Calculations on shandite-type Ni3Pb2Se2 with r2SCAN yield a sizes of spin moments (with spin-orbit coupling, Ni) of 0.00 μB and a net spin moment (with spin-orbit coupling) of 0.00 μB per formula unit.